Calculated properties

A Se atom (in HSe; bonded to H, and to 2 Ta of the surface) of reacted H2Se (split into HSe (on Ta) and H (on N)) on TaN(100) (cubic, clean, distorted) (surface coverage 0.65 nm⁻²) was studied in RPBE ΔSCF on r2SCAN+rVV10 geometries (remark: its lab check passed, but had no case like this; the thin slab distorts; the surface is metastable, as it has a lower form; the slab is probably too thin, so it may be 0.4 eV off; its calibration, in a metal, may not carry over; other products may be lower), where its Se 3d5/2 binding energy (referenced to the Fermi level, calibrated to one measured line) equals 54.67 eV.